Calculated properties

Crystal  System  Theory  Remark  ΔZPE of reaction (separated reactants → product) [eV]
Cl-terminated Si0.5Ge0.5(100)-(2×1) surface with one Cl per dimer atom  etch step (*Ge)(*Si)(*SiCl)GeCl + Cl(g) → (*Si)(*SiCl)GeCl2 + *Ge• (Cl• breaking the Ge-Ge back bond), at a site where one Ge atom starts bonded to Cl at 2.16, Si at 2.41, Si at 2.47, Ge at 2.44 Å, 1.22 nm² cell  r2SCAN+rVV10  its electronic state is in doubt; one random arrangement of the alloy; other bonds change too; without the halogen atom's spin-orbit coupling  0.02